At the HSE06 level, coplanar O_Te–V_Te defect pair in 2D 2H-MoTe2 (free-standing monolayer) (remark: not checked against measurements) shows an uncharged-defect formation energy (μ from O2 gas and solid Te) of 1.18 eV. At the rev-vdW-DF2 level, Mo on W's site beside O on Se's site in free-standing monolayer 2H-WSe2 (remark: a lower bound, as the guest's own compounds aren't counted; not checked against measurements) shows a defect formation energy (DFE) for charge state 0 (W-rich, Mo source: bcc Mo, O source: O2 gas) of -2.90 eV and a defect formation energy (DFE) for charge state 0 (Se-rich, Mo source: bcc Mo, O source: O2 gas) of -3.64 eV. According to HSE06, the in-plane V_Se–V_Se complex in freestanding single-layer InSe (remark: not checked against measurements) has an E_f(q = 0), referenced to bulk Se of 4.94 eV, an E_form of the neutral defect, In-rich of 2.36 eV and an E_form of the neutral defect, Se-rich of 4.94 eV. According to r²SCAN+rVV10, substitutional Si on the S site in freestanding 1T-HfS2 monolayer (remark: not checked against measurements) has a formation energy when neutral (from diamond-structure Si and α-S) of 5.32 eV. According to HSE06, Cl on S's site beside Cl on S's site in the same plane in free-standing monolayer 2H-WS2 (remark: a lower bound, as the guest's own compounds aren't counted; not checked against measurements) has a neutral dopant formation energy in W-rich conditions with Cl2(g) as the Cl reference of 0.61 eV and a neutral dopant formation energy in S-rich conditions with Cl2(g) as the Cl reference of 3.35 eV. At the rev-vdW-DF2 level, free-standing ML 2H-MoSe2 containing a same-plane V_SeV_Se divacancy (remark: not checked against measurements) shows an E_f(q = 0), referenced to bulk Se of 5.24 eV, an E_form of the neutral defect, Mo-rich of 3.39 eV and an E_form of the neutral defect, Se-rich of 5.24 eV. At the HSE06 level, Nb on Mo's site in free-standing monolayer 2H-MoS2 (remark: a lower bound, as the guest's own compounds aren't counted; not checked against measurements) shows an E_form of the neutral defect, Mo-rich, Nb reference: bcc bulk of -0.33 eV and an E_form of the neutral defect, S-rich, Nb reference: bcc bulk of -3.25 eV. According to rev-vdW-DF2, free-standing TiS3 monolayer with an O adatom (remark: the same atoms are lower as another defect; not checked against measurements) has a neutral defect formation energy referenced to O2 gas of -0.45 eV. According to r²SCAN+rVV10, NH on S's site in free-standing monolayer 1T-SnS2 (remark: not checked against measurements) has a formation energy when neutral (from N2 gas, H2 gas and α-S) of 0.25 eV. At the r²SCAN+rVV10 level, Sb on Ga's site in free-standing monolayer GaTe (remark: not checked against measurements) shows a neutral defect formation energy (solid antimony and solid gallium references) of 1.99 eV. According to r²SCAN+rVV10, substitutional Cd on the Sn site in freestanding 1T-SnSe2 monolayer (remark: a lower bound, as the guest's own compounds aren't counted; not checked against measurements) has a formation enthalpy of the neutral defect, ΔHf(q = 0), Sn-rich, Cd chemical potential set by hcp Cd of 1.42 eV and a formation enthalpy of the neutral defect, ΔHf(q = 0), Se-rich, Cd chemical potential set by hcp Cd of 0.31 eV. According to rev-vdW-DF2, substrate-free 1L h-BN with one adsorbed Pt atom (remark: not checked against measurements) has a neutral defect formation energy referenced to fcc Pt of 4.09 eV. At the r²SCAN+rVV10 level, O on P's site in free-standing monolayer phosphorene (remark: not checked against measurements) shows a formation energy when neutral (from O2 gas and black P) of -0.82 eV and a formation energy when neutral (with P from the monolayer itself and the rest from the elements) of -0.73 eV. At the r²SCAN+rVV10 level, Sn_Ge in a puckered GeSe single layer without substrate (remark: a lower bound, as the guest's own compounds aren't counted; not checked against measurements) shows a formation energy E_f of the neutral defect in the Ge-rich limit, relative to alpha-Sn of -0.43 eV and a formation energy E_f of the neutral defect in the Se-rich limit, relative to alpha-Sn of -0.60 eV. At the rev-vdW-DF2 level, Pd on Pt's site beside a vacancy of Se in free-standing monolayer 1T-PtSe2 (remark: a lower bound, as the guest's own compounds aren't counted; not checked against measurements) shows a formation energy of the neutral defect under Pt-rich conditions, with μ_Pd referenced to fcc Pd of 1.54 eV and a formation energy of the neutral defect under Se-rich conditions, with μ_Pd referenced to fcc Pd of 1.10 eV. At the rev-vdW-DF2 level, substitutional H on the S site in freestanding 1T-ZrS2 monolayer (remark: depends on the cell's size; a lower bound, as the guest's own compounds aren't counted; not checked against measurements) shows a neutral dopant formation energy in Zr-rich conditions with H2(g) as the H reference of -0.16 eV and a neutral dopant formation energy in S-rich conditions with H2(g) as the H reference of 2.19 eV.